## tetragonal CoPt7 (space group I4/mmm), (001)-plane biaxial strain: -0.8%
DFT (PBEsol) results
strain perpendicular to the (001) plane: 0.971 %

## Pd2AuSn (space group P4/mmm)
r²SCAN+SOC results
formation energy: -0.32 eV atom⁻¹

## monoclinic LuInCl6 (space group C2/c)
v2-sregTM results
remark: doubtful
direction-averaged hole mass mh (harmonic mean): 1.466 m₀

## Ir8AgAu (space group P2/m)
DFT (PBEsol) results
V/N: 14.5 Å³/atom